Simulation summary

formula; system; method; remark; Ea,app (from the gas-phase reactant) [eV]
the reaction Al(acac)Cl2* → AlCl2* + acac* on Al-terminated θ-CuAl2(001); acac: acetylacetonate; rev-vdW-DF2; "this method missed its lab check; DFT didn't follow the whole path"; -1.03
the reaction HCOOH* → CHOH* + O* on Mo(110) precovered with 10.7 O per nm²; 1.12 nm² cell; rev-vdW-DF2; "this method missed its lab check on clean surfaces' barriers; the layer has a lower arrangement that the search missed; the barrier may be far too high, as the path may not begin at the reactant's lowest pose; counts from the reactant's rearranged layer; the top may be too high, as its layer is in a higher form than the reactant's; any barrier to entering the layer is left out"; 0.02
reaction RhCp(CO)2* → Rh(cyclo[CCHCHCHCH])(CO)2* + H* on Rh(111) precovered with 1.3 (Cp) per nm²; slab cell with a surface area of 1.57 nm²; RPBE//rev-vdW-DF2; the barrier may be too high, as the path starts above the reactants' lowest state; -0.11
reaction Ru(PhEt)(chd)* → Ru(chd)* + PhEt* on Ru(10-15); PhEt: ethylbenzene, chd: 1,3-cyclohexadiene; rev-vdW-DF2; "this method missed its lab check; the barrier may be too low, as DFT didn't follow the whole path"; -5.40
cleavage of bromine from surface-bound SiBr3Cl, with SiBr2Cl and Br both staying adsorbed, on tetragonal MoSi2(112) terminated by silicon; -; RPBE//rev-vdW-DF2; -; 0.90
decomposition of adsorbed SiI3N(C(CH3)(NCH(CH3)2))(CH(CH3)2) to adsorbed SiI2N(C(CH3)(NCH(CH3)2))(CH(CH3)2) and an adsorbed iodine atom on the silicon-terminated (111) surface of CoSi2; -; rev-vdW-DF2; this method missed its lab check; -0.08
O2* dissociation to 2 O* on CH2CHCH2/Ir(111) at a coverage of 2.9 CH2CHCH2/nm²; slab cell with a surface area of 1.03 nm²; r²SCAN+rVV10//rev-vdW-DF2; "the same calculation in rev-vdW-DF2 missed its lab check on clean surfaces' barriers; any barrier to entering the layer is left out"; -1.67
the reaction C2H6* → 2 CH3* on Hf/N-terminated HfN(100); -; RPBE//rev-vdW-DF2; the program warned about an electronic state; 2.69